First-principles data

Task: estimate the scalar-relativistic r2SCAN result for an isolated pair of neutral Kr and In atoms (lowest electronic state found, positive if the In end is positive).
Answer: dipole moment (1.3 Å apart) -4.72 D, dipole moment (1.4 Å apart) -4.98 D, dipole moment (1.5 Å apart) -5.15 D, dipole moment (1.6 Å apart) -5.19 D, dipole moment (1.8 Å apart) -4.98 D and dipole moment (2 Å apart) -4.46 D

Q: What does scalar-relativistic r2SCAN give for the palladium–bismuth neutral-atom pair in isolation (μ < 0 if Bi is δ−, lowest-energy electronic solution found)?
A: The dipole moment (1.5 Å apart) is 0.39 D, the dipole moment (1.6 Å apart) is 0.02 D, the dipole moment (1.8 Å apart) is -0.01 D, the dipole moment (2 Å apart) is -0.09 D, the dipole moment (2.2 Å apart) is -0.06 D and the dipole moment (2.4 Å apart) is -1.21 D.

Q: What does scalar-relativistic r2SCAN give for the phosphorus–platinum neutral-atom pair in isolation (μ < 0 if Pt is δ−, lowest-energy electronic solution found)?
A: The dipole moment (0.25 Å apart) is -3.79 D, the dipole moment (0.3 Å apart) is -4.03 D, the dipole moment (0.35 Å apart) is -3.91 D, the dipole moment (0.4 Å apart) is -2.69 D, the dipole moment (0.45 Å apart) is -2.04 D and the dipole moment (0.5 Å apart) is -1.40 D.

Q: What does scalar-relativistic r2SCAN give for the indium–iodine neutral-atom pair in isolation (μ < 0 if I is δ−, lowest-energy electronic solution found)?
A: The dipole moment (0.8 Å apart) is -0.59 D, the dipole moment (0.9 Å apart) is 0.10 D, the dipole moment (1 Å apart) is 1.45 D, the dipole moment (1.1 Å apart) is 2.15 D, the dipole moment (1.2 Å apart) is 2.44 D and the dipole moment (1.3 Å apart) is 2.54 D.

Q: What does ωB97X-D3(BJ) give for gaseous CrH(O)2Cl (remark: a species has a lower, rearranged form)?
A: The dipole moment is 0.98 D.

Task: estimate the ωB97X-D3(BJ) result for gaseous Ni(NH2NH)(tmeda)Cl (tmeda: tetramethylethylenediamine) (remark: a ground state's spin is unsure).
Answer: dipole moment 5.53 D

Q: What does scalar-relativistic r2SCAN give for the zinc–osmium neutral-atom pair in isolation (μ < 0 if Os is δ−, lowest-energy electronic solution found)?
A: The dipole moment (1.4 Å apart) is 1.41 D, the dipole moment (1.5 Å apart) is 1.01 D, the dipole moment (1.6 Å apart) is 0.62 D, the dipole moment (1.8 Å apart) is 0.78 D, the dipole moment (2 Å apart) is 0.63 D and the dipole moment (2.2 Å apart) is 0.39 D.

Task: estimate the PBE0-D3(BJ) result for gaseous HfEtCl3.
Answer: dipole moment 1.42 D, HOMO energy -7.93 eV, theoretical HOMO-LUMO gap 6.26 eV, zero-point energy 175.7 kJ/mol, standard entropy at 298 K 429 J/(mol K) and harmonic wavenumber of the strongest infrared band 388 cm-1

Task: estimate the ωB97M-V without VV10//ωB97X-D3(BJ) result for gaseous Co(CO)2(NO) (name: dicarbonyl(nitrosyl)cobalt) (remark: spin-contaminated).
Answer: dipole moment 2.23 D

Task: estimate the PBE0-D3(BJ) result for gaseous P(NH2)3.
Answer: dipole moment 1.37 D, HOMO energy -6.12 eV, theoretical HOMO-LUMO gap 5.89 eV, zero-point energy 212.2 kJ/mol, standard entropy at 298 K 311 J/(mol K) and harmonic wavenumber of the strongest infrared band 407 cm-1

Task: estimate the scalar-relativistic r2SCAN result for an isolated pair of neutral Cu and Hf atoms (lowest electronic state found, positive if the Hf end is positive).
Answer: dipole moment (0.35 Å apart) -0.89 D, dipole moment (0.4 Å apart) 1.51 D, dipole moment (0.45 Å apart) 1.46 D, dipole moment (0.5 Å apart) 1.23 D, dipole moment (0.6 Å apart) 3.79 D and dipole moment (0.7 Å apart) 3.94 D

Task: estimate the scalar-relativistic r2SCAN result for the arsenic–zirconium neutral-atom pair in isolation (μ < 0 if Zr is δ−, lowest-energy electronic solution found).
Answer: dipole moment (1.3 Å apart) 1.65 D, dipole moment (1.4 Å apart) -0.75 D, dipole moment (1.5 Å apart) 0.22 D, dipole moment (1.6 Å apart) 1.02 D, dipole moment (1.8 Å apart) 3.21 D and dipole moment (2 Å apart) 4.31 D

Task: estimate the scalar-relativistic r2SCAN result for an isolated pair of neutral Sr and Hf atoms (lowest electronic state found, positive if the Hf end is positive).
Answer: dipole moment (0.35 Å apart) -1.88 D, dipole moment (0.4 Å apart) -0.08 D, dipole moment (0.45 Å apart) 2.97 D, dipole moment (0.5 Å apart) -1.51 D, dipole moment (0.6 Å apart) -2.70 D and dipole moment (0.7 Å apart) -2.51 D

Q: What does scalar-relativistic r2SCAN give for the manganese–rhodium neutral-atom pair in isolation (μ < 0 if Rh is δ−, lowest-energy electronic solution found)?
A: The dipole moment (0.6 Å apart) is -1.35 D, the dipole moment (0.7 Å apart) is -1.03 D, the dipole moment (0.8 Å apart) is -1.01 D, the dipole moment (0.9 Å apart) is -0.99 D, the dipole moment (1 Å apart) is -1.08 D and the dipole moment (1.1 Å apart) is -0.32 D.

Q: What does scalar-relativistic r2SCAN give for the magnesium–argon neutral-atom pair in isolation (μ < 0 if Ar is δ−, lowest-energy electronic solution found)?
A: The dipole moment (0.9 Å apart) is 3.50 D, the dipole moment (1 Å apart) is 3.54 D, the dipole moment (1.1 Å apart) is 3.70 D, the dipole moment (1.2 Å apart) is 3.96 D, the dipole moment (1.3 Å apart) is 4.21 D and the dipole moment (1.4 Å apart) is 4.41 D.

Q: What does ωB97M-V without VV10//ωB97X-D3(BJ) give for gaseous SnHBr (name: bromohydridotin)?
A: The dipole moment is 2.60 D.